DFT results

r2SCAN predicts that a (100) slab of Na<sub>2</sub>UO<sub>4</sub> in Pbam (5.7 Å slab) has an electron affinity (EA) of 3.42 eV.
HSE06 predicts that a (11-20) slab of LiN<sub>3</sub> in R-3m (4.9 Å slab) has an electron affinity (EA) of 1.60 eV.
MS-PBEl gives the (10-10) surface plane of hexagonal MgCsBr₃ in P6₃/mmc (6.5 Å thick film) an electron affinity (EA) of 0.98 eV.
r²SCAN+D3(BJ)-ATM predicts that a (010) slab of ordered InP<sub>0.5</sub>As<sub>0.5</sub> in Cm (8.5 Å slab) has an electron affinity (EA) of 3.91 eV.
PBEsol gives a (100) film of KCuO2 (about 9 Å thick) an electron affinity (EA) of 3.31 eV.
r²SCAN+SOC predicts that a (100) slab of MoGeSi in P4/nmm (3.4 Å slab) has an electron affinity (EA) of 4.13 eV.
PBEsol predicts that a (010) slab of Bi<sub>2</sub>S<sub>2</sub>Se in Immm (11.1 Å slab) has an electron affinity (EA) of 4.19 eV.
HSEsol predicts that a (11-20) slab of Pb<sub>2</sub>CdSTe<sub>2</sub> in P-3m1 (10.8 Å slab) has an electron affinity (EA) of 3.68 eV.
HISS predicts that a sheet of MoSn4S10 in C2/m (2 layers) (remark: doubtful) has an electron affinity (EA) of 6.22 eV.
LDA gives a (010) slab of SrSnS<sub>2</sub> in Cm (11.7 Å slab) an electron affinity (EA) of 2.73 eV.
MS0 gives the (11-20) surface of Mg2Zn3STe4 in R3m (6.4 Å film) an electron affinity (EA) of 3.28 eV.
PBEsol predicts that a (010) slab of AgBi<sub>2</sub>S<sub>3</sub>F in P2<sub>1</sub>/m (5.9 Å slab) has an electron affinity (EA) of 4.22 eV.
PBEsol predicts that a (100) slab of RbBaBr<sub>3</sub> in Pmmn (4.9 Å slab) has an electron affinity (EA) of 2.24 eV.
PBEsol predicts that a (100) slab of tetragonal Ba<sub>2</sub>YTaO<sub>6</sub> (8.9 Å slab) has an electron affinity (EA) of 2.18 eV.
HSE06@PBE predicts that a (001) slab of MgHf<sub>2</sub>O<sub>5</sub> in Cmcm (5.2 Å slab) has an electron affinity (EA) of 1.86 eV.
PBEsol+D3(BJ) gives a (110) slab of AlAs (16.1 Å slab) an electron affinity (EA) of 4.38 eV. As measured, AlAs (F-43m) has an electron affinity of 3.5 eV (300 K).